- Ba$_3$SiTe$_3$Se$_2$ (Pccn): SCAN net moment 0.00 μB per atom
- FrTh$_2$As$_3$ (P6$_3$/mmc): r²SCAN+rVV10 net moment 0.00 μB per atom
- Ca$_4$Ga$_6$O$_{13}$ (I$\bar{4}$3m): HSE06 net moment 0.00 μB per atom
- CoZr$_4$(AsO$_4$)$_6$ (R$\bar{3}$): r²SCAN+U (remark: the magnetic order is undecided) net moment 0.09 μB per atom
- NaSr2LuHfO6 (Cc): r²SCAN net moment 0.00 μB per atom
- silver pyrosulfate (C2/c): r²SCAN+rVV10 net moment 0.00 μB per atom
- Zr$_2$MoBCN (Cmcm): r²SCAN net moment 0.00 μB per atom
- Ba$_2$Y$_2$(CN$_2$)$_5$ (C2/m): r²SCAN net moment 0.00 μB per atom
- Cu$_4$TeSe (P3m1): r²SCAN net moment 0.00 μB per atom
- Ba$_6$RuPo$_2$ (Fm$\bar{3}$m): r²SCAN+rVV10 net moment 0.00 μB per atom
- matlockite-type lead fluoroiodide: vdW-DF3-opt2 net moment 0.00 μB per atom
- B11 TiAu (P4/nmm): r²SCAN net moment 0.00 μB per atom
- BaPtAl3 (I4mm): r²SCAN net moment 0.00 μB per atom
- Na$_3$Y$_4$CuSe$_2$S$_6$ (Cm): r²SCAN net moment 0.00 μB per atom
- Be$_2$Ti$_3$N$_4$ (R$\bar{3}$m): r²SCAN net moment 0.00 μB per atom
- Mn$_2$Fe$_3$Si$_3$ (Cmcm): r²SCAN net moment 1.47 μB per atom
- SrMg2P2 (P-3m1): HSE06 net moment 0.00 μB per atom
- calcium peroxide (I4/mmm): r²SCAN net moment 0.00 μB per atom
- NaInAl$_2$Se$_4$ (I422): r²SCAN+rVV10 net moment 0.00 μB per atom
- La$_2$Hf$_3$N$_6$ (C2/m): r²SCAN net moment 0.00 μB per atom
- ReRh (Pmma): r²SCAN net moment 0.00 μB per atom
- MgTiNb7Ge4C6 (Pm): r²SCAN net moment 0.00 μB per atom
- Cu$_6$GeSi$_2$S$_9$ (P1): r²SCAN net moment 0.00 μB per atom
- Cs$_6$SiTeF$_8$ (Fm$\bar{3}$m): r²SCAN+rVV10 net moment 0.00 μB per atom
- KB$_4$CN$_3$ (Pmm2): r²SCAN net moment 0.00 μB per atom
- Ti2Si2SeS (P4mm): r²SCAN net moment 0.00 μB per atom
- NiCo$_3$Sn$_6$Te$_6$ (R$\bar{3}$): r²SCAN net moment 0.06 μB per atom
- InGaSb2 (Pmc21): r²SCAN+rVV10 net moment 0.00 μB per atom
- Ta$_7$Si$_5$As$_6$Se (P$\bar{4}$m2): r²SCAN net moment 0.00 μB per atom
- Ir3PtSn4 (R3): r²SCAN net moment 0.00 μB per atom
- LiMnPO4 (I212121): r²SCAN+U net moment 0.00 μB per atom
- cesium tin chloride (Pnma): HSE06 net moment 0.00 μB per atom